Simulation summary

compound  case  theory  remark  result
the reaction SiH3F* → SiH3* + F* on Co/Si-terminated CoSi(100)  -  harmonic transition-state theory on r2SCAN+rVV10//rev-vdW-DF2  the same calculation in rev-vdW-DF2 missed its lab check on barriers; the saddle has no imaginary mode on a rigid slab; it probably has a faster way to split; the slab's lower magnetic state isn't used  log10 of the forward rate constant in s⁻¹ (200 °C) 9.4; log10 of the forward rate constant in s⁻¹ (300 °C) 9.8; log10 of the forward rate constant in s⁻¹ (400 °C) 10.1; log10 of the backward rate constant in s⁻¹ (300 °C, per site at unit coverages) 8.5; log10 of the reaction probability per collision from the gas (300 °C) 0.0
Si  Cu$_{Si}$, charge +1, spin 1, about C3v symmetry, nucleus: Si with 3 Si at 2.34 to 2.38 Å and 1 Cu at 2.35 Å, 2.35 Å from the atom with the most spin, mean of 3 alike  DD-PBE0 on HSE06 geometries  the ground state is unsure; the isotropic part lacks core polarization  isotropic ²⁹Si hyperfine coupling a -41.9 MHz; axial ²⁹Si hyperfine coupling b (A∥ = a + 2b) -13.7 MHz
reaction step Ta(CH$_{3}$O)$_{2}$(NH)(ad) → Ta(CH$_{3}$OH)(CH$_{3}$O)N(ad) over ε-TaN(10-11) with nitrogen termination  -  harmonic transition-state theory on optB88-vdW//rev-vdW-DF2  the same calculation in rev-vdW-DF2 missed its lab check on barriers  log10 of the forward rate constant in s⁻¹ (200 °C) -6.7; log10 of the forward rate constant in s⁻¹ (300 °C) -3.3; log10 of the forward rate constant in s⁻¹ (400 °C) -0.9; log10 of the backward rate constant in s⁻¹ (300 °C) 9.1
a-SiO$_{2}$ surface at a free OH coverage of 1.4 per nm²  one impact of a neutral 25 eV Ar atom, target at 0 K, bombarded at normal incidence, line of incidence 0.34 Å from O (0.6 Å below the surface) and 1.46 Å from Si (1.2 Å below), depth zero at the highest host atom, negative on the vacuum side  r2SCAN molecular dynamics  the total energy wasn't well conserved; one trajectory, not a mean; a learned potential made the glass  kinetic energy of the slab (at 370.4 fs) 7.21 eV
the gas-phase dissociative electron attachment e⁻ + TiCl2(OtBu) → TiCl(OtBu)⁻ + Cl  -  r2SCAN-D4//ωB97X-D3(BJ)  not checked against measurements  thermochemical threshold energy at 0 K 4.19 eV
a-Si$_{3}$N$_{4}$ with an areal density of 4.3 per nm² for NH$_{2}$ and 4.3 per nm² for NH  reaction Mo(CO)6 → MoC6O6(NH2)* (in which the surface's Si-N bond parts, with what it took from the surface in brackets) at a full inhibitor layer of methanesulfonic acid (bound by MeSO3H + NH2* → CH3SO3* + NH3; 3.4 per nm²), at a gas pressure of 10 Pa, in a 1.16 nm² simulation cell  transition-state theory on HSE06-D3(BJ)//r2SCAN+rVV10  not checked against measurements; an unconfirmed saddle; its edge-sharing tetrahedra may be unusually reactive; one patch of a glass that a learned potential made; the product can fall back, so it assumes a further step that takes 1 s; the slab has a lower form; with estimated vibrations  log10 of the net rate per site in s⁻¹, ignoring competing reactions (150 °C) -20.5; log10 of the net rate per site in s⁻¹, ignoring competing reactions (250 °C) -16.8; log10 of the net rate per site in s⁻¹, ignoring competing reactions (350 °C) -15.6
Ge-terminated Si(001)-(2×1), clean apart from the reaction site, with Ge as the top atomic layer  reaction SiH2Cl* → SiH2* + Cl* (decomposition of an adsorbed fragment; the group's Cl moves to a surface Ge atom that is three or more bonds from its site, and its Si atom bonds to a surface Ge atom that is two bonds from its site) at the two atoms of one dimer (Ge-SiH2Cl and Ge-Cl), surface cell area 2.36 nm²  r2SCAN+rVV10  not checked against measurements; a state with two lone dangling bonds may have a lower, spin-polarized form  reaction energy 0.30 eV
wurtzite ZnO(10-10) (initially clean) at a coverage of 6.0 HF/nm²  removal of one surface atom as ZnF2(g), surface unit cell of 1.34 nm²  HSE06//r2SCAN+rVV10  not checked against measurements; a rebuilt layer, which a real surface needn't reach; an upper bound  removal energy (at the easiest site found, with any ligands taken from the surface) 3.00 eV
2H-MoS$_{2}$  Sr$_{Mo}$  G₀W₀@r2SCAN + r2SCAN+rVV10 relaxation energies  not converged with the cell's size; a lower state may be missing; not checked against measurements  transition level above valence band (0/-1) 0.15 eV
clean Si(001)-(2×1) under +1.5% biaxial strain  reaction Pb (adatom) + Si (top layer) → Pb (top layer) + Si (adatom) (incorporation of an adatom), surface cell area 2.44 nm²  RPBE//r2SCAN+rVV10  not checked against measurements  incorporation energy (negative if favourable) 0.41 eV
Mo + Pt system (two neutral atoms in free space)  lowest-energy state found, separate α and β spatial orbitals  scalar-relativistic Hartree-Fock  unlike r2SCAN's  net number of unpaired spins (0.45 Å apart) 4; net number of unpaired spins (0.6 Å apart) 6; net number of unpaired spins (0.7 Å apart) 6
a-Al$_{2}$O$_{3}$ slab with 7.2 surface OH per nm²  reaction O-H* + WCl5 → O-WCl4* + HCl at a full inhibitor layer of acetic acid (bound by AcOH + OH* → C2H3O2* + H2O; 5.4 per nm²), less one molecule per cell,, 1.11 nm² surface unit cell  HSE06-D3(BJ)//r2SCAN+rVV10  not checked against measurements; one patch of a glass that a learned potential made; the reference layer relaxed to a lower form; the slab has a lower form  reaction energy (from the separated reactants to the separated products) -0.40 eV
GaN (P63mc) at a doping level of 1.2×10²¹ cm⁻³ (2.78% substitution of Ga by Si)  periodic dopants in the neutral charge state, lattice vectors of the r2SCAN-relaxed undoped host, spin-orbit effects omitted  r²SCAN  the same calculation in HSE06 missed its lab check  computed change in the band gap on doping (between the host-like band edges) -0.018 eV
removal of one iodine atom from an isolated CF$_{2}$I$_{2}$ molecule to leave CF$_{2}$I  -  CCSD(T)//ωB97X-D3(BJ)  not checked against measurements  bond dissociation energy at 0 K 1.98 eV
O$_{2}$* → 2 O* on acac-precovered Rh(111) (1.3 acac/nm²)  1.57 nm² cell, acac: acetylacetonate  harmonic transition-state theory on RPBE//rev-vdW-DF2  any barrier to entering the layer is left out  log10 of the reaction probability per collision from the gas (300 °C, if the layer doesn't block it) 0.0
bare W(110)  F atom (bonded to 2 W of the surface) of the adsorbed product of the step MoF6 → MoF5* + F*, coverage 0.88 per nm²  r2SCAN ΔSCF on r2SCAN+rVV10 geometries  not checked against measurements; the product may have lower forms  core-level F 1s binding-energy shift (relative to F bonded to Mo in gaseous MoF6, after adding the adsorbate-free surface's work function) -3.89 eV; initial-state part of the F 1s shift (relative to F bonded to Mo in gaseous MoF6, after adding the adsorbate-free surface's work function) -1.02 eV; final-state (screening) part of the F 1s shift (relative to F bonded to Mo in gaseous MoF6, after adding the adsorbate-free surface's work function) -2.87 eV
the gas-phase dissociative ionization e⁻ + MoF4 → MoF3 + F⁺ + 2 e⁻  -  PBE0-D3(BJ)//ωB97X-D3(BJ)  not checked against measurements  thermochemical threshold energy at 0 K 21.87 eV
gaseous CMe2⁻  doublet, anion of: dimethylcarbon  ωB97X-D3(BJ)  -  Hirshfeld charge on the central C atom -0.50 e; Hirshfeld charge on each methyl ligand -0.25 e; Hirshfeld spin population on the central C atom 0.71; Hirshfeld spin population on each methyl ligand 0.14
the gas-phase dissociative ionization e⁻ + Si2F6 → SiF3⁺ + SiF3 + 2 e⁻  parent molecule: hexafluorodisilane  ωB97M-V//ωB97X-D3(BJ)  not checked against measurements  thermochemical threshold energy at 0 K 12.74 eV
dissociation of adsorbed CH$_{3}$CHNCH$_{3}$ into adsorbed CH$_{3}$CNCH$_{3}$ and H on the Al/Ni-terminated NiAl(110) surface  -  harmonic transition-state theory on optB88-vdW//rev-vdW-DF2  the same calculation in rev-vdW-DF2 missed its lab check on barriers  log10 of the forward rate constant in s⁻¹ (200 °C) 5.7; log10 of the forward rate constant in s⁻¹ (300 °C) 6.6; log10 of the forward rate constant in s⁻¹ (400 °C) 7.3; log10 of the backward rate constant in s⁻¹ (300 °C, per site at unit coverages) 7.1; log10 of the reaction probability per collision from the gas (300 °C) -1.1
the reaction H2* → 2 H* on Ni/Si-terminated NiSi(111) precovered with 10.4 Si per nm²  1.16 nm² cell  harmonic transition-state theory on r2SCAN+rVV10//rev-vdW-DF2  the same calculation in rev-vdW-DF2 missed its lab check on clean surfaces' barriers  log10 of the forward rate constant in s⁻¹ (200 °C) 7.9; log10 of the forward rate constant in s⁻¹ (300 °C) 8.2; log10 of the forward rate constant in s⁻¹ (400 °C) 8.4; log10 of the backward rate constant in s⁻¹ (300 °C, per site at unit coverages) -3.3; log10 of the reaction probability per collision from the gas (300 °C) -3.4
gas-phase dissociation Zr(SiH3)(OMe)3⁺ → Zr(SiH3)(OMe)2⁺ + OCH3  -  ωB97M-V//ωB97X-D3(BJ)  not checked against measurements  dissociation energy at 0 K 3.46 eV
In + Ba system (two neutral atoms in free space)  lowest-energy state found, separate α and β spatial orbitals  scalar-relativistic PBE0  unlike r2SCAN's  net number of unpaired spins (0.6 Å apart) 3; net number of unpaired spins (0.9 Å apart) 3
polar o-phase (Pca21) Hf$_{0.25}$Zr$_{0.75}$O$_{2}$ containing uncompensated O vacancies at a site concentration of 6.25%  zero pressure, one Zr$_{24}$Hf$_{8}$O$_{60}$ SQS  r²SCAN  not checked against measurements  lattice constant a 5.267 Å; lattice constant b 5.064 Å; lattice constant c 5.061 Å